DFT results

* Tl₂Ni₂O₇ (Fd-3m): r²SCAN G-modulus 99 GPa, E-modulus 256 GPa
* CaCd2Cl6 (C2/m): r²SCAN G-modulus 8 GPa, E-modulus 20 GPa
* CaCoC (P4₂/mmc): r²SCAN G-modulus 52 GPa, E-modulus 131 GPa
* ScNiIr₅SnB (Imm2): r²SCAN G-modulus 113 GPa, E-modulus 296 GPa